DFT results

Task: estimate the SevenNet-l3i5 (machine-learned potential) result for Sb₄MnSe₈ (space group #166).
Answer: mean atomic volume 27.1 A^3/atom

Q: What does r2SCAN meta-GGA give for Ir₂PtCoSi₅ (space group #156)?
A: The mean density of states in a window of roughly ±0.2 eV centred on EF is 0.401 states/eV per atom.